Calculated properties

We ran rev-vdW-DF2 on CH3CH2CH2C(a) → CH2CH2CH2C(a) + H(a) on the Ir(111) facet (remark: this method missed its lab check) and found that its energy barrier for the surface reaction from the adsorbed initial state is 0.68 eV.
When the surface reaction Ru(PF2)(PF3)_ads → Ru(PF3)_ads + PF2_ads over Ru(0001) is calculated with harmonic transition-state theory on rev-vdW-DF2 (remark: this method missed its lab check on barriers; a bond is so stretched that an adsorbate may be little more than its pieces; a ligand is bound by another atom than usual), the log10 of the backward rate constant in site⁻¹ s⁻¹ at 300 °C and unit coverages is 5.4.
We ran r2SCAN with half a core hole on an O atom (neighbours Ga at 1.83 Å (which has 4 O), Zn at 1.91 Å (5 O), In at 2.14 Å (5 O)) in amorphous InGaZnO4 (cooled at 3 K/ps) (defect-free, quenched sample 1, 1 eV broadening, energy scale calibrated to ZnO's measured peak) (remark: such values missed their lab check; a learned potential made the glass) and found that its leading-edge position of the O K-edge XAS at σ_abs = 0.25 Mb is 532.25 eV, its spectral centroid Ec of the oxygen K-edge absorption in the range 528 to 548 eV is 538.91 eV, its O K-edge NEXAFS peak position (1st of 4) is 534.5 eV, its E_peak (O K-edge XAS, 2nd of 4 peaks) is 538.3 eV, its oxygen K-edge NEXAFS peak position (3rd peak out of 4) is 542.4 eV and its 4th peak energy in O K-XANES (of 4 peaks) is 546.4 eV.
We ran LAK on r2SCAN geometries on an O atom (bonded to 5 Zn; 2.62 Å from the defect) at interstitial H (charge -1; as H on metal; nearest metals Zn at 1.6 Å, In at 2.1 Å, Zn at 2.6 Å, Zn at 3.2 Å and Zn at 3.2 Å) in amorphous In-Zn-O with In:Zn = 1:5 (remark: such values missed their lab check; a learned potential made the glass; usually not the lowest form at this charge) and found that its oxygen-17 quadrupolar coupling C_Q is 2.35 MHz.
When a shorted capacitor of wurtzite Al0.67Sc0.33N (0001) on Pt(111) and under Al(111) (8 cation planes thick, ordered alloy with zigzag chains of the rarer cation, fcc Pt and fcc Al strained to fit the film, abrupt single-domain model, polarized toward the top interface, planes counted from the interface that the polarization points away from) is calculated with r2SCAN+rVV10 (remark: not checked against measurements), the layer-projected DOS at the Fermi energy, cation layer 7 is 0.0054 per eV per cation and the layer-projected DOS at the Fermi energy, cation layer 8 is 0.039 per eV per cation.
We ran r2SCAN+rVV10 on rev-vdW-DF2 geometries on an ordered monolayer of the phosphonic acid C18H39O3P (R-PO(OH)2 → RPO3* + H2, R = octadecyl) on bare Cu(100) (remark: this kind of calculation missed its lab check) and found that its optimal packing density among 3.94, 4.51 and 5.26 (lowest energy per molecule) is 3.94 molecules/nm².
When NbPd2 (No. 71) is calculated with LAK (remark: not checked against measurements), the specific Sharvin conductance, (001) plane is 0.589 ×10¹⁵ S/m², the specific Sharvin conductance, (100) plane is 1.04 ×10¹⁵ S/m², the specific Sharvin conductance, (010) plane is 0.897 ×10¹⁵ S/m², the specific Sharvin conductance, (110) plane is 1.01 ×10¹⁵ S/m², the specific Sharvin conductance, (101) plane is 1.03 ×10¹⁵ S/m² and the specific Sharvin conductance, (011) plane is 0.854 ×10¹⁵ S/m².
We ran DD-PBE0 on HSE06 geometries on a Fe interstitial defect (Fe_i) in beta-Si3N4 (charge +1, spin 3/2, about S6 symmetry, nucleus: Si with 4 N at 1.72 to 1.75 Å, 2.8 Å from the atom with the most spin, mean of 6 alike) and found that its integrated spin magnetization in the atom's Voronoi volume is -0.006 electrons.
We ran DD-RSH-CAM on a substitutional Er dopant (Er_Si) in diamond cubic Si (No. 227) and found that its shortest Er–Si bond length, q = +1 is 2.69 Å, its off-center displacement of Er (charge state +1) is 1.04 Å, its shortest Er–Si bond length, q = 0 is 2.70 Å, its off-center displacement of Er (charge state 0) is 1.02 Å, its shortest Er–Si bond length, q = -1 is 2.73 Å and its off-center displacement of Er (charge state -1) is 1.02 Å.
When the isolated neutral Be–Pd diatomic system (lowest-energy electronic solution found, head-on encounter, energy as ECM) is calculated with scalar-relativistic MP2 (remark: not checked against measurements), the r_min(E = 1 eV) is 1.409 Å, the r_min(E = 3 eV) is 1.331 Å, the r_min(E = 10 eV) is 1.177 Å, the r_min(E = 30 eV) is 0.989 Å, the r_min(E = 100 eV) is 0.763 Å and the r_min(E = 300 eV) is 0.549 Å.
When SiHOH* dissociation to OH* + SiH* on Si-terminated WSi2(112) (tetragonal phase) is calculated with harmonic transition-state theory on RPBE//rev-vdW-DF2 (remark: a lower minimum than the products' lies just after the saddle), the log10 of the backward rate constant in site⁻¹ s⁻¹ at 300 °C and unit coverages is 6.1.
When the Σ53 (720)[001] symmetric tilt grain boundary in fcc Al is calculated with r²SCAN, the minimum Al-Al distance is 2.56 Å.
When P on Si's site next to interstitial F in α-quartz SiO2 (P3221) (charge +1, C1 symmetry, local vibrational mode: the only one, mainly a stretch of O-P) is calculated with r²SCAN (remark: may lie within the host's longitudinal optical band), the fractional contribution to the kinetic energy of the mode from one oxygen atom located 1.51 Å from the defect phosphorus is 0.46, the mode kinetic energy fraction on the defect P is 0.15 and the fraction of the mode's kinetic energy on a nearby O atom is 0.08.
We ran HSE06 on r2SCAN+rVV10 geometries on brookite TiO2 with 2 Gd substituting for Ti and 1 O vacancy per 16 formula units (most favorable arrangement found, no external stress) (remark: the same calculation in r2SCAN+rVV10 missed its lab check; the rutile cell is partly reconstructed; the rutile cell can't hold a distortion that may lower it; the brookite cell is partly reconstructed; these methods wrongly put other TiO2 phases below rutile; the brookite cell's phonons weren't tested) and found that its relative energy (rutile = 0) is -71.7 meV per formula unit.
We ran PBE0-D3(BJ)//ωB97X-D3(BJ) on the gas-phase dissociative electron attachment e⁻ + Mo(CF3)F5 → Mo(CF3)F4 + F⁻ (remark: not checked against measurements) and found that its thermochemical threshold at 0 K is 0.15 eV.
When Bi-doped Si3Ge (P-4m2, 1.5×10²¹ cm⁻³, 12.5% of Ge sites substituted) (chemically ordered alloy, periodic neutral impurities, r2SCAN lattice of the undoped host, spin-orbit coupling neglected) is calculated with r²SCAN (remark: not checked against measurements), the number of delocalised electrons contributed per dopant is 1.
We ran ωB97M-V//ωB97X-D3(BJ) on the gas-phase dissociation SbH(NHMe)2⁻ → SbH(NHMe) + NHMe⁻ (remark: not checked against measurements; the ion is at best metastable) and found that its D(0 K) is 1.76 eV.
When [Ce(HO2)(OH)(H2O)5]⁺(aq) (distorted dodecahedral, doublet, ligand bound by 1 O and 1 OH, protonated at coordinated O; ligand, in any protonation state: peroxide) is calculated with B3LYP-D4/C-PCM with no outer waters, the length of the O–H bond to the most positive H atom is 0.971 Å, the zero point energy EZP is 377.2 kJ mol⁻¹ and the CN_Ce is 8.
We ran PBE0-D3(BJ)//ωB97X-D3(BJ) on the gas-phase dissociation ZnMe(OH) → Zn(OH) + CH3 (remark: not checked against measurements) and found that its bond dissociation energy (BDE) at 0 K is 3.14 eV.
When the isolated neutral Al–Cu diatomic system (energy: CM frame, scattering: classical, potential: repulsive part, state: lowest found) is calculated with scalar-relativistic PBE0 (remark: not checked against measurements), the momentum-transport cross section for collisions at 100 eV is 2.84 Å², the momentum-transport cross section for collisions at 300 eV is 1.72 Å², the momentum-transport cross section for collisions at 1000 eV is 0.841 Å² and the momentum-transport cross section for collisions at 3000 eV is 0.388 Å².
When a C atom (in C12H14Hf; bonded to 3 H and C; 2.4 Å above the adsorbate-free surface's top heavy atom) of the adsorbed product of the step O-H* + O-Hf(MeCp)2(OMe)* → (O)2Hf(MeCp)2* + MeOH (earlier: Hf(MeCp)2Me(OMe) binds at O-H and loses Me as CH4) on HfO2(-111) (monoclinic, hydroxylated, 2.3 terminal OH nm⁻² + 2.3 bridging OH nm⁻²) (θ = 0.76 nm⁻²) is calculated with r2SCAN+rVV10 (remark: the product may have lower forms), the carbon–hydrogen bond length is 1.09 Å and the internuclear distance of the carbon-carbon bond is 1.49 Å.
We ran a collision-limit estimate on PBE0-D3(BJ) with Lindemann falloff on the gas-phase reaction ScCp2Cl → ScCpCl + Cp (remark: not checked against measurements) and found that its log10 of an upper bound on the rate constant in s⁻¹ at 300 °C, in 100 Pa of N2 is -15.5.
When the gas-phase reaction AlBr3(NH3) → AlBr3 + NH3 is calculated with a collision-limit estimate on r2SCAN-D4//PBE0-D3(BJ) (remark: not checked against measurements), the log10 of the upper-bound first-order rate constant (s⁻¹) in the high-pressure limit at 200 °C is 0.6, the log10 of the upper-bound first-order rate constant (s⁻¹) in the high-pressure limit at 300 °C is 3.5 and the log10 of the upper-bound first-order rate constant (s⁻¹) in the high-pressure limit at 400 °C is 5.6.
We ran HSE06 on r2SCAN geometries on a Zn atom (bonded to 4 O; 2.64 Å from the defect) at interstitial H (charge -1; as a hydroxyl; nearest metals Zn at 2.4 Å, Zn at 2.4 Å, Zn at 2.6 Å, Zn at 2.6 Å and Zn at 2.7 Å) in amorphous Ga-Zn-O with Ga:Zn = 1:5 (remark: such values missed their lab check; a learned potential made the glass; metals trap two of the electrons, and in HSE06 such forms are almost never as stable as charge +1; includes a lasting rearrangement of the glass; the sign means little, as η is near 1) and found that its ⁶⁷Zn quadrupolar coupling constant C_Q is 26.4 MHz.